Simulation summary

Calculations on beryllium lanthanum chromium sulfide (BeLa3CrS7) in P6_3 with DD-r2SCANH (remark: not the ground state) yield a calculated width of the largest electronic gap close to EF of 2.096 eV, a calculated energy separation between the highest filled and lowest empty states of 2.096 eV and a maximum atom-resolved spin moment of 2.941 μB.